r2SCAN+rVV10 gives BaMoP2O8 (C2/m) (-0.8% biaxial strain in the (001) plane) a calculated E_gap of 0.00 eV.
PW91 gives BiCsO3 (Pm-3m) (on the lattice of RbBiO3) a calculated E_gap of 0.00 eV.
r2SCAN+D3(BJ)-ATM predicts that SnPt3SSe7 (Pm) (remark: doubtful: it relaxed to a cell whose proportions differ from the given one's by over 8%) has a calculated E_gap of 0.46 eV.
PBE+D3(BJ) gives CdSnO2 (P4mm) (at 6 GPa) a calculated E_gap of 0.20 eV.